## Mg2PdZn (P4/mmm, #123)
revPBE results
mean density of states in a window of roughly ±0.2 eV centred on EF: 0.309 states/eV per atom
Voigt–Reuss–Hill shear modulus: 33.57 GPa
aggregate Young's modulus Y (VRH): 84.71 GPa
elastic stiffness constant C11: 80.86 GPa
elastic stiffness constant C12: 48.49 GPa
elastic stiffness constant C13: 49.08 GPa

## nickel monoaluminide (P4/nmm, #129)
PBE results
mean density of states in a window of roughly ±0.2 eV centred on EF: 0.580 states/eV per atom
mean Fermi velocity ⟨vF⟩: 4.951 10⁵ m/s